Calculated properties

| compound | space group | functional | bulk elastic modulus [GPa] |
|---|---|---|---|
| IrNiSi | Amm2 | MACE-MPA-0 (machine-learned potential) | 211 |